With harmonic transition-state theory on r²SCAN+rVV10//rev-vdW-DF2, we obtain for the reaction cyclo[C(C(C)(CH2))CCC(CH2)CHCH]* → cyclo[C(CC)CCC(CH2)CHCH]* + CH2* on Ru(10-15) (remark: the same calculation in rev-vdW-DF2 missed its lab check on barriers) a log10 kf(200 °C) in s⁻¹ of -1.9, a log10 kf(300 °C) in s⁻¹ of 0.8, a log10 kf(400 °C) in s⁻¹ of 2.6 and a log10(k_rev/s⁻¹) at 300 °C, per site at unit coverages of 1.6. With harmonic transition-state theory on RPBE//rev-vdW-DF2, we obtain for SiO* dissociation to O* and Si* on the Mo(110) surface a log10 kf(200 °C) in s⁻¹ of 11.5, a log10 kf(300 °C) in s⁻¹ of 11.8, a log10 kf(400 °C) in s⁻¹ of 11.9, a log10(k_rev/s⁻¹) at 300 °C, per site at unit coverages of 3.7 and a log10 of the reaction probability per gas-surface collision at 300 °C of 0.0.